1. reaction HCOOH* → HCO* + OH* on Rh(111) precovered with 2.5 Me-amd per nm², 1.57 nm² cell, Me-amd: N,N'-dimethylacetamidinate: harmonic transition-state theory on r2SCAN+rVV10//rev-vdW-DF2 (remark: the same calculation in rev-vdW-DF2 missed its lab check on clean surfaces' barriers; the barrier may be too high, as the path starts above the reactants' lowest state; the slab's lower magnetic state isn't used) 200 °C forward rate constant, log10(k/s⁻¹) 7.8, 300 °C forward rate constant, log10(k/s⁻¹) 8.3, 400 °C forward rate constant, log10(k/s⁻¹) 8.8, base-10 logarithm of the per-site reverse rate constant in s⁻¹ at 300 °C and unit coverages 6.8
2. reaction MoHCp(CO)3* → MoCp(CO)3* + H* on Mo(110) precovered with 1.7 (Cp) per nm², 1.75 nm² cell: harmonic transition-state theory on optB88-vdW//rev-vdW-DF2 (remark: the same calculation in rev-vdW-DF2 missed its lab check on clean surfaces' barriers; an adsorbed state may be short-lived; it may split as it lands; may be too fast, as any rise to the separated fragments isn't counted) 200 °C forward rate constant, log10(k/s⁻¹) 13.0, 300 °C forward rate constant, log10(k/s⁻¹) 13.0, 400 °C forward rate constant, log10(k/s⁻¹) 13.0
3. reaction Ir(MeCp)(chd)* → Ir(cyclo[C(CH2)CHCHCHCH])(chd)* + H* on Ir(211) precovered with 5.5 H per nm², 1.82 nm² cell, chd: 1,3-cyclohexadiene: harmonic transition-state theory on r2SCAN+rVV10//rev-vdW-DF2 (remark: the same calculation in rev-vdW-DF2 missed its lab check on clean surfaces' barriers; an adsorbate's ring lies on the surface, and has nearly left its metal; may be too fast, as any rise to the separated fragments isn't counted) 200 °C forward rate constant, log10(k/s⁻¹) 9.6, 300 °C forward rate constant, log10(k/s⁻¹) 10.3, 400 °C forward rate constant, log10(k/s⁻¹) 10.7
4. the reaction Ru(acac)2(CO)2* → Ru(CH3C(O)CHC(CH2)O)(acac)(CO)2* + H* on Ru(10-15) precovered with 5.9 O per nm², 1.69 nm² cell, acac: acetylacetonate: harmonic transition-state theory on optB88-vdW//rev-vdW-DF2 (remark: the same calculation in rev-vdW-DF2 missed its lab check on clean surfaces' barriers; the layer rearranges into a higher form than its reference, and a lower one may exist; the search may have missed a lower arrangement of the layer; may be too fast, as any rise to the separated fragments isn't counted) 200 °C forward rate constant, log10(k/s⁻¹) 3.2, 300 °C forward rate constant, log10(k/s⁻¹) 4.9, 400 °C forward rate constant, log10(k/s⁻¹) 6.1, log10 of the reactive uptake coefficient at 300 °C, excluding site blocking by the layer 0.0